First-principles data

We ran r²SCAN+rVV10 on C$_{13}$H$_9$FN$_2$O$_4$ in P2$_1$ and found that its carbon 2p occupation number per atom is 2.5, its C 2p-band center vs. VBM (occupied states) is -4.99 eV, its hydrogen 1s occupation number per atom is 0.7, its H 1s-band center vs. VBM (occupied states) is -5.27 eV, its oxygen 2p occupation number per atom is 4.6 and its O 2p-band center vs. VBM (occupied states) is -3.03 eV.
We ran r²SCAN+U on FeTl$_2$P$_2$O$_6$ in C2/m and found that its thallium 6s occupation number per atom is 1.9, its Tl 6s-band center vs. VBM (occupied states) is -3.43 eV, its thallium 6p occupation number per atom is 0.6, its Tl 6p-band center vs. VBM (occupied states) is -4.35 eV, its iron 3d occupation number per atom is 6.1 and its Fe 3d-band center vs. VBM (occupied states) is -3.34 eV.
When SnPd$_4$Sc in C2/m is calculated with r²SCAN, the average Bader volume of Sc is 10.0 Å³, the average Bader volume of Pd is 17.9 Å³ and the average Bader volume of Sn is 17.3 Å³.
We ran r²SCAN on Sn$_5$Mg$_4$Ca in P4/mmm (remark: elastically unstable) and found that its crystal density is 4.91 g/cm^3.